Simulation summary

Ca4Bi2O(001) (I4/mmm) on MgAl2Se4(0001) (R-3m) was studied in r²SCAN+rVV10 with HSE06 band edges, where its valence band offset of Ca4Bi2O with respect to MgAl2Se4 equals 2.11 eV and its conduction band offset of Ca4Bi2O with respect to MgAl2Se4 equals 1.07 eV. Within r²SCAN+rVV10 with HSE06 band edges, yttrium platinum antimonide (110) (F-43m) on silver molybdate (110) (Fd-3m) is found to have a valence band offset of YPtSb with respect to Ag2MoO4 of 1.96 eV and a conduction band offset of YPtSb with respect to Ag2MoO4 of -0.891 eV. Within r²SCAN+rVV10 with HSE06 band edges, RbTmS2(10-14) (R-3m) on zirconium diselenide (0001) (P-3m1), coincidence cell 2 (remark: 4f levels left out) is found to have a valence band offset of RbTmS2 with respect to ZrSe2 of 0.0806 eV and a conduction band offset of RbTmS2 with respect to ZrSe2 of 2.42 eV. Within r²SCAN+rVV10 with HSE06 band edges, germanium dioxide (10-10) (P3121) on lanthanum gallate (110) (Pnma) is found to have a valence band offset of GeO2 with respect to LaGaO3 of -1.31 eV and a conduction band offset of GeO2 with respect to LaGaO3 of -1.38 eV. Within r²SCAN+rVV10 with HSE06 band edges, boron nitride (110) (F-43m) on aluminum nitride (11-20) (P63mc) is found to have a valence band offset of BN with respect to AlN of 0.0570 eV and a conduction band offset of BN with respect to AlN of 0.205 eV. cadmium fluoride (110) (Fm-3m) on calcium titanate (100) (Pnma) was studied in r²SCAN+rVV10 with HSE06 band edges, where its valence band offset of CdF2 with respect to CaTiO3 equals -2.43 eV and its conduction band offset of CdF2 with respect to CaTiO3 equals -1.13 eV. cuprous oxide (111) (Pn-3m) on silicon(111) (Fd-3m) was studied in r²SCAN+rVV10 with HSE06 band edges, where its valence band offset of Cu2O with respect to Si equals -0.571 eV and its conduction band offset of Cu2O with respect to Si equals 0.266 eV. Within r²SCAN+rVV10 with HSE06 band edges, InGa3N4(010) (Cm) [wurtzite (11-20)] on lithium bromide (100) (Fm-3m) is found to have a valence band offset of InGa3N4 with respect to LiBr of 1.41 eV and a conduction band offset of InGa3N4 with respect to LiBr of -2.53 eV. germanium(100) (Fd-3m) on strontium hafnate (010) (Pnma) was studied in r²SCAN+rVV10 with HSE06 band edges, where its valence band offset of Ge with respect to SrHfO3 equals 4.31 eV and its conduction band offset of Ge with respect to SrHfO3 equals -0.761 eV. In the lab, the interface of SrHfO3 with Ge shows a valence band offset of 3.27 eV (Ge's edge is the higher). Within r²SCAN+rVV10 with HSE06 band edges, Pnma SrZrO3(010) on Fm-3m CaSe(100) is found to have a valence band offset of SrZrO3 with respect to CaSe of -2.61 eV and a conduction band offset of SrZrO3 with respect to CaSe of -0.153 eV. Within r²SCAN+rVV10 with HSE06 band edges, tantalum(V) nitride (110) (Cmcm) on molybdenum diselenide (0001) (P63/mmc) is found to have a valence band offset of Ta3N5 with respect to MoSe2 of -0.492 eV and a conduction band offset of Ta3N5 with respect to MoSe2 of 0.342 eV. Within r²SCAN+rVV10 with HSE06 band edges, sodium oxide (111) (Fm-3m) on GST124(0001) (R-3m) is found to have a valence band offset of Na2O with respect to GeSb2Te4 of -0.416 eV and a conduction band offset of Na2O with respect to GeSb2Te4 of 2.95 eV.